First-principles data

## interstitial O near the a-ZrO2/a-Al2O3 interface, 5.3 Å into the amorphous ZrO2 from interface 1, bonded to 1 O + 2 Zr at charge +2, bonded to 3 Zr at charge -2, Fermi level at the VBM of amorphous ZrO2, against O2 molecules
HSE06 results
remark: one site in one model; not checked against measurements
formation energy of the defect with charge q = +1: -0.91 eV
formation energy of the defect with charge q = 0: 0.66 eV

## inward migration of Cl at the ScSi(010) surface with Sc termination, axes c < a < b, 1.7 Cl atoms/nm², from its most stable site on the surface to that 2.15 to 4.3 Å deep
BEEF-vdW + harmonic transition-state theory on rescaled rev-vdW-DF2 geometries and vibrations results
remark: not checked against measurements; the saddle leads to a state with a displaced host atom
base-10 logarithm of the rate constant in s⁻¹ at 200 °C: -50.8
base-10 logarithm of the rate constant in s⁻¹ at 300 °C: -39.9
base-10 logarithm of the rate constant in s⁻¹ at 400 °C: -32.2

## polar orthorhombic (Pca21) ZrO2 with Er on 6.25% of the cation sites and compensating vacancies on 1.56% of the O sites, (001) film at 0% biaxial strain, one quasi-random Zr30Er2O63 cell, uniform polarization reversal with the polar and spacer layers swapping roles
PBEsol results
remark: not checked against measurements
polarisation switching barrier: 34.0 meV per formula unit
energy of the polarization-reversed state with respect to the starting state, for a fixed dopant arrangement: 15.7 meV per formula unit
spontaneous polarisation along c, taken as half the switched charge: 48.6 μC/cm2

## bare GaAs(110) with an in-plane strain of +3.0%, neutral P atom on As's site, 1.44 nm² cell
HSE06-D3(BJ)//r2SCAN+rVV10 results
remark: r2SCAN+rVV10 missed its lab check
E(top layer) − E(layer 6): 0.12 eV
E_seg (layer 6 → layer 2), negative if favorable: -0.03 eV
segregation energy from the sixth atomic layer to the third atomic layer, negative if favourable: 0.02 eV
E(layer 4) − E(layer 6): 0.00 eV

## TaN (Fm-3m)
RPBE on rescaled r2SCAN geometries results
remark: not checked against measurements
ballistic conductance per cross-sectional area of the bulk crystal for [001] transport at 300 K: 1.45 ×10¹⁵ S/m²

## Ga-Zn-O in the amorphous phase (Ga:Zn at. ratio 2:1), Ga atom (neighbours O at 1.82, 1.83, 1.88 and 1.89 Å; nearest metal Zn at 2.85 Å; 3.8 Å from the defect) at interstitial H (charge +1; as a hydroxyl; nearest metals Ga at 2.3 Å, Zn at 2.6 Å, Zn at 2.6 Å, Ga at 3.0 Å and Zn at 3.3 Å)
r2SCAN ΔSCF results
remark: not checked against measurements; a learned potential made the glass; without the cell's charged background, about 0.2 eV higher per unit of positive charge
ΔEB(Ga 2p) with respect to the pristine-film Ga average: 0.29 eV

## HfZrO4 (Pc, no. 7), Rh(Hf), net spin 1 μB at charge -2 and 0 μB at charge -3, in a metastable form at charge -2
DD-r2SCAN results
remark: the host also self-traps holes; such barriers missed their lab check, and real ones can be far lower
Marcus barrier for valence-band hole capture by the -3 charge state: 1.78 eV

## gaseous SbCl2(NHtBu), name: (tert-butylamido)dichloroantimony
ωB97X-D3(BJ) results
Hirshfeld partial charge on antimony: 0.47 e
Hirshfeld q_min(Cl): -0.23 e
most positive Cl net atomic charge by Hirshfeld partitioning: -0.19 e
Hirshfeld charge on the tert-butylamido ligand: -0.06 e

## 0.25 ML O(hcp)/Ru(0001)-(2×2), Si atom (in C8H20N2Si; bonded to 2 N, and to O and 2 Ru of the surface) of reacted SiH2(NEt2)2 (split into C8H20N2Si (on O and Ru) and 2 × H (on Ru)), coverage 0.57 per nm²
PBEsol ΔSCF on r2SCAN+rVV10 geometries results
remark: its lab check passed, but had no case like this; other products may be lower
Si 2p3/2 core-level binding energy relative to EF (calibrated against one experimental peak): 100.73 eV

## amorphous In-Ga-Zn oxide (In:Ga:Zn = 1:3:6), Zn atom (bonded to 4 O; 3.99 Å from the defect) at interstitial H (charge +1; as a hydroxyl; nearest metals Ga at 2.4 Å, Ga at 2.5 Å, Zn at 2.6 Å, Zn at 2.7 Å and Ga at 2.9 Å)
r²SCAN results
remark: such values missed their lab check; a learned potential made the glass
electric quadrupole interaction constant C_Q(⁶⁷Zn): -22.5 MHz
quadrupole asymmetry parameter η: 0.75

## zincblende SiGe (F-43m, no. 216), (Ga(Si) + O(i)) complex, an ordered alloy, charge -1, Cs symmetry, local vibrational mode: the 3rd highest of 3, in a phonon gap
r²SCAN results
remark: its lab check passed, but had no case like this
harmonic frequency: 255 cm-1
harmonic wavenumber for a supercell of 64 lattice sites with single-k-point sampling: 255 cm-1
harmonic vibrational frequency with ¹⁸O substituted for ¹⁶O at the defect O atom: 252 cm-1

## MgAl2O4 spinel (Fd-3m), Mn on Al's site
r2SCAN with HSE06 band edges results
remark: a further charge may be stable; this method missed its lab check
most positive thermodynamically stable charge state: 1 e
lowest stable charge state: -1 e

## P42/nmc ZrO2 with 1.56% of the anion sites occupied by N and 1.56% by Cl, stress-free, Zr32O62NCl cell
r2SCAN+rVV10 results
cell volume divided by the number of cation sites: 34.27 Å3

## initially bare Cu(111) after adding 9.1 Cl per nm², one impact of a neutral 15 eV Ar atom, incident along the normal, on a line that passes 0.84 Å from Cl 1.6 Å above the top and 0.17 Å from Cu 0.4 Å below the top, slab at 0 K
r2SCAN molecular dynamics results
remark: not checked against measurements; the total energy wasn't well conserved; one trajectory, not a mean
final translational energy E_f of scattered Ar: 1.39 eV
E_f/Ei of the scattered Ar: 9.3 %

## hydroxylated α-Al2O3 (0001) with a bridging OH density of 15.3 nm⁻², reaction O-H* + SiHMe3 → O-SiMe3* + H2 (first ligand exchange), 1.37 nm² cell
rev-vdW-DF2//r2SCAN+rVV10 results
remark: r2SCAN+rVV10 missed its lab check on barriers
transition-state energy above the adsorbed reactants: 1.66 eV
transition state energy ETS referenced to the non-interacting reactants: 1.23 eV
Ea,rev (from adsorbed products): 0.93 eV
largest energy rise from any state to any later state along the reaction coordinate, including product desorption: 1.66 eV

## zinc-blende ZnSe (F-43m), Pb on Zn's site, in its lowest form at each charge
HSE06 results
remark: not checked against measurements
change in defect formation energy at -1.5% volumetric strain under hydrostatic deformation, charge state 0: 158 meV
change in defect formation energy at +1.5% volumetric strain under hydrostatic deformation, charge state 0: -153 meV
formation energy at -2% (001) biaxial strain relative to the unstrained crystal, q = 0: 168 meV
formation energy at +2% (001) biaxial strain relative to the unstrained crystal, q = 0: -182 meV
formation energy change ΔE_form of the defect in charge state 0 (uniaxial stress ∥ [110], -1% strain): 40 meV
formation energy change ΔE_form of the defect in charge state 0 (uniaxial stress ∥ [110], +1% strain): -48 meV

## O_i in the interfacial region of Si2N2O on Si(001), 8.2 Å into the Si from interface 1, bonded to 2 Si at charge 0, Fermi level at the VBM of Si, against O2 molecules
HSE06 results
remark: one site in one model; not checked against measurements
formation energy of the defect with charge q = 0: -2.68 eV

## hydroxylated m-HfO2(001) at a bridging OH coverage of 7.6 nm⁻², O atom (in Cl2HHfO; bonded to H and Hf, and to Hf of the surface) of the adsorbed product of the step O-HfCl3* + H2O → O-HfCl2(OH)* + HCl (earlier: HfCl4 binds at O-H and loses Cl as HCl), coverage 0.95 per nm²
r2SCAN ΔSCF on r2SCAN+rVV10 geometries results
remark: its lab check passed, but had no case like this; the product may have lower forms
binding energy Eb of the oxygen 1s level with respect to the vacuum level of the surface without adsorbates (calibrated to one measured line): 537.23 eV
XPS chemical shift of O 1s from the substrate component: 1.93 eV
initial-state part of BE(O 1s) − BE(substrate O 1s): 0.73 eV
ΔBE_final(O 1s) vs. substrate peak: 1.20 eV

## cleavage of the Si–N bond of the silicon nitride cluster model Si(OH)3-NHSi(NH2)3 by HF in aqueous solution, 3 further explicit waters, etchant at 1 mol/L, associative path
ωB97M-V/SMD//B3LYP-D4 results
remark: this method missed its lab check; ωB97M-V's Si-N barriers are far below those from measured etch rates
gas-phase electronic term ΔE‡_gas of the Gibbs energy of activation at 25 °C: -12.0 kJ/mol
solvation part of ΔG_act (continuum model, T = 25 °C): 62.9 kJ/mol
ZPE part of the Gibbs barrier (25 °C): -3.7 kJ/mol
thermal enthalpy contribution to ΔG‡ at 25 °C: 0.5 kJ/mol
entropic barrier −TΔS‡ at 25 °C: -2.7 kJ/mol

## Ba-alloyed rock-salt CaO containing 2 Ba in place of Ca per 16 formula units, one quasi-random cell, stress-free, space group Fmmm, pseudocubic axes a ≤ b ≤ c, single domain at 0 K and fixed strain
PBEsol results
remark: the same calculation in r2SCAN+rVV10 missed its lab check
smallest eigenvalue of the static dielectric tensor: 22.2
middle principal value of the diagonalised static permittivity tensor: 26.2
static relative permittivity εr (maximum principal value): 28.5

## a-SiO2 terminated by OH at an areal density of 4.1 nm⁻², band of the rock of CH3 bonded to C (mixed with the rock of CH3 bonded to N; the 2nd highest in wavenumber of 4 such; 4 modes per cell) at the reacting site after the step O-H* + Hf(NEtMe)4 → O-Hf(NEtMe)3* + HNEtMe, 1.5 nm² cell
r2SCAN+rVV10 results
remark: one small patch, and a learned potential made the glass; the product may have lower forms
proportion of the band due to the named motion: 31 %

## substitutional chlorine impurity (Cl_O) in an amorphous oxide of In and Ga in the atomic ratio 1:1, at an O site originally bonded to Ga at 1.83 Å, In at 2.11 Å, In at 2.16 Å
r²SCAN results
remark: a learned potential made the glass; not checked against measurements; one site in one model
Fermi level, counted upwards from the conduction band minimum, at which the ion takes two electrons and parts into a neutral O vacancy and a distant ion (charge +1): 0.94 eV

## amorphous In-Ga-Zn oxide (In:Ga:Zn = 2:1:3), O atom (bonded to 1 In, 1 Ga and 2 Zn; 2.64 Å from the defect) at an O vacancy holding one H (charge -1; as H on metal; the missing O was bonded to 3 In and 1 Zn; nearest metals In at 2.0 Å, Zn at 2.4 Å, In at 2.4 Å, In at 2.5 Å and Zn at 2.9 Å)
LAK on r2SCAN geometries results
remark: such values missed their lab check; a learned potential made the glass; metals trap two of the electrons, and in HSE06 such forms are almost never as stable as charge +1; includes a lasting rearrangement of the glass
¹⁷O NMR quadrupolar coupling parameter C_Q: 1.51 MHz

## the reaction Ir(CH2CHCHCH2)(Cp)* → Ir(CH2CHCCH2)(Cp)* + H* on Ir(111) precovered with 5.6 CO per nm², 1.61 nm² cell
rev-vdW-DF2 results
remark: the barrier may be too low, as DFT didn't follow the whole path; the saddle is mainly another motion than the bond's breaking
transition-state C–H bond length for the bond being broken: 1.23 Å
rigid-slab imaginary frequency at the first-order saddle point, given as a positive number: 190 cm-1
net atomic Bader charges summed over the adsorbate in the transition state: 0.39 e
ZPE(TS) − ZPE(reactant state): -0.12 eV

## amorphous InGaZnO_x (In/Ga/Zn molar ratio 3/2/1), Ga atom (bonded to 5 O; 3.70 Å from the defect) at an O vacancy holding one H (charge +1; as H on metal; the missing O was bonded to 2 In and 1 Ga; nearest metals Ga at 1.8 Å, In at 2.2 Å, In at 2.3 Å, In at 3.6 Å and Ga at 3.7 Å)
LAK on r2SCAN geometries results
remark: such values missed their lab check; a learned potential made the glass
nuclear quadrupole coupling constant C_Q of ⁷¹Ga: 15.7 MHz

## In-Ga-O in the amorphous phase (In:Ga at. ratio 1:5), O atom (bonded to 1 In and 2 Ga; 3.37 Å from the defect) at an O vacancy holding two H (charge 0; as two H on metals; the missing O was bonded to 3 Ga; nearest metals Ga at 2.0 Å, Ga at 2.1 Å, Ga at 2.5 Å, Ga at 3.4 Å and In at 3.5 Å)
LAK on r2SCAN geometries results
remark: such values missed their lab check; a learned potential made the glass
¹⁷O NMR quadrupolar coupling parameter C_Q: 5.70 MHz

## oxygen vacancy near the a-SiO2/β-Ga2O3(-201) interface, 1.7 Å into the β-Ga2O3 from interface 1, at a site bonded to 3 Ga
TASK results
remark: one site in one model; a metastable level in HSE06; the same calculation in HSE06 missed its lab check
defect transition energy (+1/0) measured upward from the top of the β-Ga2O3 valence band: 2.37 eV

## In-Ga-O in the amorphous phase (In:Ga at. ratio 1:2), O atom (bonded to 2 In and 1 Ga; 3.05 Å from the defect) at an O vacancy (charge +2; the missing O was bonded to 2 In and 1 Ga; nearest metals Ga at 2.0 Å, In at 2.1 Å, In at 2.5 Å, In at 3.0 Å and In at 3.2 Å)
r²SCAN results
remark: such values missed their lab check; a learned potential made the glass
¹⁷O NMR quadrupolar coupling parameter C_Q: 6.09 MHz
quadrupole asymmetry parameter η: 0.55

## sinoite (Si2N2O), (Al(Si) + Al(Si)) complex, in its lowest form at each charge
HSEsol results
remark: the supercell may bias an open shell's anisotropy; not checked against measurements
lowest of the three principal elastic dipole components, charge -1, Fermi level pinned to the VBM (positive = lattice dilation): 8.0 eV
P2 (principal elastic dipole components ordered P1 ≤ P2 ≤ P3, positive = expansive), q = -1, EF = E_VBM: 14.7 eV
largest principal value of the elastic dipole tensor in charge state -1 with the Fermi level at the VBM (positive for lattice expansion): 17.8 eV

## wurtzite AlN, (Be(Al) + Zr(Al)) complex, charge +1, spin 1/2, about C1 symmetry, nucleus: Zr with 5 N at 2.02 to 2.90 Å, part of the defect, 3.79 Å from the atom with the most spin
r2SCAN on HSE06 geometries results
remark: the sign means little, as η is near 1
⁹¹Zr quadrupole coupling constant CQ: 16.6 MHz

## wurtzite Al0.67Sc0.33N with Ca on 2.08% of the cation sites and Ti on 2.08% of the cation sites, stress-free, one quasi-random Al30Sc16TiCaN48 cell, uniform polarization reversal through the layered hexagonal structure
LDA results
remark: not checked against measurements
polarisation switching barrier: 43.4 meV per formula unit
energy of the polarization-reversed state with respect to the starting state, for a fixed dopant arrangement: 9.9 meV per formula unit
spontaneous polarisation along c, taken as half the switched charge: 105.3 μC/cm2

## diamond (C), (O(C) + V(C)) complex, net spin 0 μB at charge +2 and 1 μB at charge +1
DD-r2SCAN results
remark: may be a broken-symmetry spin state
generalised configuration coordinate offset ΔQ between the +2 and +1 charge states: 0.37 amu^½ Å
largest atomic displacement between the +2 and +1 charge states: 0.04 Å